Task: estimate the PBEsol result for ScCoH2 (space group Pmmm) (remark: without LO-TO splitting).
Answer: highest zone-center phonon frequency 1593 cm-1